Simulation summary

PBEsol run on In6HgCu6SrO14 [R-3, No. 148] finished: E_f = -1.23 eV per atom
r2SCAN+rVV10 run on Zn4Ir8NaK3Ge8 [P4mm, No. 99] finished: E_f = -0.30 eV per atom